Computed values

| crystal | symmetry | system | theory | result |
|---|---|---|---|---|
| Tl3BiF6 | Fm-3m | - | PBE | electron effective mass m* 0.84 m_0 |
| HfZrTi2O8 | I-4 | +2.4% biaxial strain in the (001) plane | MACE-MPA-0 (machine-learned potential) | volume 11.3 Å^3/atom |